When Ge substituting for Si in BaRh4Si4 (space group I4/m) (1 in 12) is calculated with HSE12, the DOS near E_F (about ±0.4 eV) is 0.257 states/eV per atom.
We ran DFT-r2SCAN on a Fe_Nb center (5-fold site) in γ-Nb₄N₃ (space group I4/mmm, #139) (on 1 of 20 sublattice sites) and found that its DOS near E_F (about ±0.4 eV) is 0.388 states/eV per atom, its electron spin polarization in an energy window around E_F is -0.99 %, its total magnetic moment per cell is 3.436 Bohr magnetons and its highest spin moment of any atom is 3.191 Bohr magnetons.
When monoclinic Al₂CuY (space group C2/m, #12) is calculated with rev-vdW-DF2, the DOS near E_F (about ±0.4 eV) is 0.525 states/eV per atom.
We ran SCAN+rVV10 on Bi substituting for Sb (next to 1 Al and 3 In) in In3AlPSb3 (space group R3m) (8.33% Bi) and found that its DOS near E_F (about ±0.4 eV) is 0.059 states/eV per atom.
We ran vdW-DF2 on a Br_Se center (site 1 of 2) in rhombohedral Ir₄LaSe₈ (space group R-3m, #166) (on 1 of 16 sublattice sites) and found that its DOS near E_F (about ±0.4 eV) is 0.299 states/eV per atom.
We ran GAM on tetragonal CuAg₁₂Au₃ (space group P4/mmm, #123) (remark: doubtful) and found that its DOS near E_F (about ±0.4 eV) is 0.296 states/eV per atom.
We ran HISS on orthorhombic Al₄Ni₂MoTi (space group Pmm2, #25) and found that its DOS near E_F (about ±0.4 eV) is 0.389 states/eV per atom.
When a v_La⁰ center (14-fold site) in tetragonal SnZn₂La₅ (space group I4/mcm, #140) (32-atom simulation cell) is calculated with DFT-HSE06, the DOS near E_F (about ±0.4 eV) is 0.952 states/eV per atom.
We ran DFT-HSE06 on a C_N center in hexagonal InZr₃N₂ (space group P6₃/mmc, #194) (on 1 of 12 sublattice sites) and found that its DOS near E_F (about ±0.4 eV) is 0.392 states/eV per atom.
We ran DFT-PBEsol on Na substituting for Ca in BaCaMg (space group C2/m) (1 in 12) and found that its DOS near E_F (about ±0.4 eV) is 1.198 states/eV per atom.
When NbMo2CrC2 (space group P3m1) is calculated with DFT (LDA) (remark: doubtful: the average over energy may be far from the value at the Fermi level itself, and can even change the other way), the DOS near E_F (about ±0.4 eV) is 0.600 states/eV per atom.
We ran DFT-r2SCAN on a Ge_Bi center (site 2 of 2) in monoclinic Bi₆Y₅La (space group C2/m, #12) (on 1 of 18 sublattice sites) and found that its DOS near E_F (about ±0.4 eV) is 0.161 states/eV per atom.
We ran DFT (LDA) on Au substituting for Mn in MnHg3Se4 (space group P-43m) (1 in 4) and found that its DOS near E_F (about ±0.4 eV) is 0.222 states/eV per atom, its electron spin polarization in an energy window around E_F is 55.25 %, its total magnetic moment per cell is 13.97 Bohr magnetons and its highest spin moment of any atom is 4.259 Bohr magnetons.
When Ba2Ag (space group Pnma) is calculated with DFT-r2SCAN, the DOS near E_F (about ±0.4 eV) is 1.145 states/eV per atom.
We ran DFT-PBEsol on a Ti_Al⁰ center in rhombohedral Al₂Nb₂Ti₃C₃ (space group R-3m, #166) (40-atom simulation cell) and found that its DOS near E_F (about ±0.4 eV) is 0.430 states/eV per atom.
We ran DFT-r2SCAN on hexagonal CoRh₃ (space group P6₃/mmc, #194) and found that its DOS near E_F (about ±0.4 eV) is 0.972 states/eV per atom, its electron spin polarization in an energy window around E_F is -14.41 % and its highest spin moment of any atom is 2.268 Bohr magnetons.
When a neutral Mg-on-Ni antisite in MgRh2Ni (space group I-4m2) (32-atom cell) is calculated with DFT-r2SCAN, the DOS near E_F (about ±0.4 eV) is 0.967 states/eV per atom.
We ran DFT-r2SCAN on cubic Pb₂Cu (space group Fm-3m, #225) (remark: doubtful) and found that its DOS near E_F (about ±0.4 eV) is 0.577 states/eV per atom.
When a P_C center in hexagonal AlGaTa₄C₂ (space group P-6m2, #187) (on 1 of 8 sublattice sites) is calculated with DFT-HSE06, the DOS near E_F (about ±0.4 eV) is 0.305 states/eV per atom.
We ran DFT-r2SCAN on Hf3VN4 (space group R-3m) and found that its DOS near E_F (about ±0.4 eV) is 0.410 states/eV per atom.
We ran r²SCAN+SOC on Ge substituting for Si (next to 3 Mo and 3 Ti) in Ti5MoC4Si2 (space group P3m1) (1 in 8) and found that its DOS near E_F (about ±0.4 eV) is 0.305 states/eV per atom.
We ran DFT-PBEsol on an Oᵢ⁰ center in hexagonal SnPt₂Sc (space group P6₃/mmc, #194) (32-atom simulation cell) and found that its DOS near E_F (about ±0.4 eV) is 0.401 states/eV per atom.
We ran DFT-r2SCAN on a v_O⁰ center (next to 1 Nb and 1 Sc) in trigonal Nb₂ScBa₃O₉ (space group P-3m1, #164) (30-atom simulation cell) and found that its DOS near E_F (about ±0.4 eV) is 0.280 states/eV per atom.
We ran optB86b-vdW on orthorhombic SnGaMg₁₄ (space group Amm2, #38) and found that its DOS near E_F (about ±0.4 eV) is 0.385 states/eV per atom.